Simulation summary

Within transition-state theory on PBEsol with r2SCAN+rVV10's prefactor, one adsorbed As atom on the bare (110) surface of GaAs (remark: the same calculation in r2SCAN+rVV10 missed its lab check on barriers; a lower route may have been missed) is found to have a per-path rate constant for hopping in the direction with the second-lowest barrier at 25 °C of 2.2e-05 s⁻¹, a per-path rate constant for hopping in the direction with the second-lowest barrier at 100 °C of 0.067 s⁻¹, a per-path rate constant for hopping in the direction with the second-lowest barrier at 250 °C of 630 s⁻¹ and a per-path rate constant for hopping in the direction with the second-lowest barrier at 400 °C of 100000 s⁻¹.

Within transition-state theory on r2SCAN+rVV10, an isolated Ag adatom on W(100) (remark: this method missed its lab check on barriers; the slab's magnetism may be an artefact) is found to have a per-path rate constant for hopping in the direction with the second-lowest barrier at 25 °C of 14000 s⁻¹, a per-path rate constant for hopping in the direction with the second-lowest barrier at 100 °C of 570000 s⁻¹, a per-path rate constant for hopping in the direction with the second-lowest barrier at 250 °C of 4e+07 s⁻¹ and a per-path rate constant for hopping in the direction with the second-lowest barrier at 400 °C of 4.2e+08 s⁻¹.

Within transition-state theory on r2SCAN+rVV10, a single Bi adatom on bare InP(110) (remark: this method missed its lab check on barriers) is found to have a per-path rate constant for hopping in the direction with the second-lowest barrier at 25 °C of 1.7e-06 s⁻¹, a per-path rate constant for hopping in the direction with the second-lowest barrier at 100 °C of 0.0075 s⁻¹, a per-path rate constant for hopping in the direction with the second-lowest barrier at 250 °C of 110 s⁻¹ and a per-path rate constant for hopping in the direction with the second-lowest barrier at 400 °C of 22000 s⁻¹.

Within transition-state theory on rev-vdW-DF2, one In atom on the otherwise adsorbate-free, distorted (100) surface of cubic TaN (remark: the same calculation in r2SCAN+rVV10 missed its lab check on barriers; a soft, vacancy-free slab, unlike the real crystal) is found to have a per-path rate constant for hopping in the direction with the second-lowest barrier at 25 °C of 1.2e+06 s⁻¹, a per-path rate constant for hopping in the direction with the second-lowest barrier at 100 °C of 2e+07 s⁻¹, a per-path rate constant for hopping in the direction with the second-lowest barrier at 250 °C of 4.8e+08 s⁻¹ and a per-path rate constant for hopping in the direction with the second-lowest barrier at 400 °C of 2.8e+09 s⁻¹.

Sn single adatom on wurtzite-structure ZnO (10-10), no adsorbates was studied in transition-state theory on rev-vdW-DF2 with r2SCAN+rVV10's prefactor (remark: the same calculation in r2SCAN+rVV10 missed its lab check on barriers; the adatom is metastable, as it's lower once it enters or rearranges the surface; assumes that the spin changes freely along the path), where its per-path rate constant for hopping in the direction with the second-lowest barrier at 25 °C equals 5.8e-13 s⁻¹, its per-path rate constant for hopping in the direction with the second-lowest barrier at 100 °C equals 7.1e-08 s⁻¹, its per-path rate constant for hopping in the direction with the second-lowest barrier at 250 °C equals 0.045 s⁻¹ and its per-path rate constant for hopping in the direction with the second-lowest barrier at 400 °C equals 75 s⁻¹.

Within transition-state theory on PBEsol with r2SCAN+rVV10's prefactor, an isolated Zn adatom on Cu(110) (remark: the same calculation in r2SCAN+rVV10 missed its lab check on barriers) is found to have a per-path rate constant for hopping in the direction with the second-lowest barrier at 25 °C of 0.28 s⁻¹, a per-path rate constant for hopping in the direction with the second-lowest barrier at 100 °C of 130 s⁻¹, a per-path rate constant for hopping in the direction with the second-lowest barrier at 250 °C of 140000 s⁻¹ and a per-path rate constant for hopping in the direction with the second-lowest barrier at 400 °C of 7e+06 s⁻¹.

Within transition-state theory on PBEsol, an isolated Sn adatom on Ru(10-10) (remark: the same calculation in r2SCAN+rVV10 missed its lab check on barriers) is found to have a per-path rate constant for hopping in the direction with the second-lowest barrier at 25 °C of 5.2e-08 s⁻¹, a per-path rate constant for hopping in the direction with the second-lowest barrier at 100 °C of 0.00045 s⁻¹, a per-path rate constant for hopping in the direction with the second-lowest barrier at 250 °C of 14 s⁻¹ and a per-path rate constant for hopping in the direction with the second-lowest barrier at 400 °C of 4200 s⁻¹.

Within transition-state theory on r2SCAN+rVV10, a single Sn adatom on bare GaN(10-10) (remark: this method missed its lab check on barriers; the program warned about an electronic state) is found to have a per-path rate constant for hopping in the direction with the second-lowest barrier at 25 °C of 6.2e-12 s⁻¹, a per-path rate constant for hopping in the direction with the second-lowest barrier at 100 °C of 3.5e-07 s⁻¹, a per-path rate constant for hopping in the direction with the second-lowest barrier at 250 °C of 0.092 s⁻¹ and a per-path rate constant for hopping in the direction with the second-lowest barrier at 400 °C of 93 s⁻¹.

an isolated Cl adatom on Mo(100) was studied in transition-state theory on r2SCAN+rVV10 with PBEsol's prefactor (remark: this method missed its lab check on barriers; the slab's magnetism may be an artefact), where its per-path rate constant for hopping in the direction with the second-lowest barrier at 25 °C equals 7.6e+09 s⁻¹, its per-path rate constant for hopping in the direction with the second-lowest barrier at 100 °C equals 2.5e+10 s⁻¹ and its per-path rate constant for hopping in the direction with the second-lowest barrier at 250 °C equals 9.9e+10 s⁻¹.

Within transition-state theory on HSE06//r2SCAN+rVV10 with r2SCAN+rVV10's prefactor, a single Hf adatom on bare AlN(10-10) (remark: the same calculation in r2SCAN+rVV10 missed its lab check on barriers; the adatom is metastable, as it's lower once it enters or rearranges the surface) is found to have a per-path rate constant for hopping in the direction with the second-lowest barrier at 25 °C of 8e-41 s⁻¹, a per-path rate constant for hopping in the direction with the second-lowest barrier at 100 °C of 4.2e-30 s⁻¹, a per-path rate constant for hopping in the direction with the second-lowest barrier at 250 °C of 7e-18 s⁻¹ and a per-path rate constant for hopping in the direction with the second-lowest barrier at 400 °C of 4.2e-11 s⁻¹.

a lone Sn atom adsorbed on Cl-covered Si(100)-2×1 (two Cl per dimer, one on each Si atom) was studied in transition-state theory on rev-vdW-DF2 with r2SCAN+rVV10's prefactor (remark: the same calculation in r2SCAN+rVV10 missed its lab check on barriers; the adatom is metastable, as it's lower once it enters or rearranges the surface), where its per-path rate constant for hopping in the direction with the second-lowest barrier at 25 °C equals 0.0095 s⁻¹, its per-path rate constant for hopping in the direction with the second-lowest barrier at 100 °C equals 6.9 s⁻¹, its per-path rate constant for hopping in the direction with the second-lowest barrier at 250 °C equals 13000 s⁻¹ and its per-path rate constant for hopping in the direction with the second-lowest barrier at 400 °C equals 800000 s⁻¹.

Within transition-state theory on r2SCAN+rVV10 with rev-vdW-DF2's prefactor, one adsorbed Si atom on the bare (110) surface of RuO2 (remark: this method missed its lab check on barriers; the slab's magnetism may be an artefact) is found to have a per-path rate constant for hopping in the direction with the second-lowest barrier at 25 °C of 2.5e-13 s⁻¹, a per-path rate constant for hopping in the direction with the second-lowest barrier at 100 °C of 2.9e-08 s⁻¹, a per-path rate constant for hopping in the direction with the second-lowest barrier at 250 °C of 0.016 s⁻¹ and a per-path rate constant for hopping in the direction with the second-lowest barrier at 400 °C of 26 s⁻¹.

one adsorbed Ag atom on the bare (110) surface of InAs was studied in transition-state theory on r2SCAN+rVV10 (remark: this method missed its lab check on barriers; the program warned about an electronic state), where its per-path rate constant for hopping in the direction with the second-lowest barrier at 25 °C equals 0.0030 s⁻¹, its per-path rate constant for hopping in the direction with the second-lowest barrier at 100 °C equals 2.6 s⁻¹, its per-path rate constant for hopping in the direction with the second-lowest barrier at 250 °C equals 5900 s⁻¹ and its per-path rate constant for hopping in the direction with the second-lowest barrier at 400 °C equals 430000 s⁻¹.